[DFT (LDA)] Li₂AgPb (space group F-43m), (110) face, 7.0 Å film: theoretical E_gap = 0.00 eV
[DFT (r2SCAN)] Al2In2BP5 (space group Cm), (010) surface, 3.8 Å film: theoretical E_gap = 2.12 eV